Calculated properties

According to HSE06 ΔSCF on r²SCAN geometries, Cl on O's site next to N on O's site in monoclinic ZrO2 (space group P21/c) (charge 0, on the O site with 3 Zr at 2.05 to 2.16 Å and the O site with 4 Zr at 2.15 to 2.27 Å, atom: Zr with 5 O at 2.05 to 2.21 Å, 1 N at 2.12 Å and 1 Cl at 2.44 Å, 2.1 Å from the defect) (remark: such values missed their lab check, which had only other elements) has a ΔEB(Zr 3d) relative to the perfect crystal of -0.47 eV.